Computed values

Calculations on an In atom (bonded to 5 O and 1 H; to 6 O without the defect; 2.19 Å from the defect) at an O vacancy holding two H (charge 0; as two H on metals; the missing O was bonded to 1 In and 2 Ga; nearest metals Ga at 1.6 Å, In at 2.2 Å, Ga at 2.5 Å, Zn at 2.9 Å and Ga at 3.6 Å) in amorphous InGaZnO4 of low density (5.53 g/cm³) with r²SCAN (remark: such values missed their lab check, which had only other elements; a learned potential made the glass) yield a quadrupole coupling C_Q of ¹¹⁵In of 291 MHz and a field-gradient asymmetry η of 0.84.